DFT results

* FePtCo2Mn4Pd4 (P1), 2/2 superlattice: DFT (r2SCAN) (remark: not the ground state) density of states within about 0.4 eV of the Fermi level 0.564 states/eV per atom, spin polarisation near the Fermi level -50.07 %, largest spin moment on one atom 4.075 μB
* Ti2Ni3 (Cmcm): DFT (r2SCAN) density of states within about 0.4 eV of the Fermi level 0.709 states/eV per atom
* Zn2Si (Fm-3m): OFR2 density of states within about 0.4 eV of the Fermi level 0.218 states/eV per atom
* Zn2CrWN4 (P3m1), 1/1 superlattice: DFT (LDA) density of states within about 0.4 eV of the Fermi level 0.143 states/eV per atom
* ordered Ta0.5Nb0.5Co3 (P4/mmm), 1/1 superlattice: DFT (LDA) density of states within about 0.4 eV of the Fermi level 1.150 states/eV per atom
* Co2Ni3Pt3Al4 (Pc), 2/2 superlattice: DFT (r2SCAN) density of states within about 0.4 eV of the Fermi level 0.559 states/eV per atom, spin polarisation near the Fermi level -32.25 %, largest spin moment on one atom 1.650 μB
* Ag5Sn (Cmmm): LAK density of states within about 0.4 eV of the Fermi level 0.310 states/eV per atom
* Nb2Co3Ge (P6_3/mmc): OFR2 density of states within about 0.4 eV of the Fermi level 1.182 states/eV per atom
* TiMnCo4Sn2 (P4/nmm), 2 + 2 superlattice: SOGGA density of states within about 0.4 eV of the Fermi level 0.490 states/eV per atom, spin polarisation near the Fermi level 27.36 %, largest spin moment on one atom 3.244 μB
* HgGeBi2 (I-42d): DFT (PBEsol) density of states within about 0.4 eV of the Fermi level 0.249 states/eV per atom
* Hf2V2FeRuNi2 (Pmm2), 1 + 1 superlattice: DFT (r2SCAN) density of states within about 0.4 eV of the Fermi level 0.942 states/eV per atom
* half-Heusler TmPtSb: DFT (LDA) density of states within about 0.4 eV of the Fermi level 3.267 states/eV per atom, spin polarisation near the Fermi level -85.20 %, largest spin moment on one atom 1.472 μB
* Zr4CoPt (I422): DFT (PBEsol) density of states within about 0.4 eV of the Fermi level 1.254 states/eV per atom
* Mg2PtCu3 (R-3m): DFT (PBEsol) density of states within about 0.4 eV of the Fermi level 0.298 states/eV per atom
* ordered Ta0.5Nb0.5S2 (P-3m1), 2/2 superlattice: HSE06+D3(BJ) density of states within about 0.4 eV of the Fermi level 0.560 states/eV per atom
* YGaSiGe (P4/mmm), 1/1 superlattice: TM density of states within about 0.4 eV of the Fermi level 0.400 states/eV per atom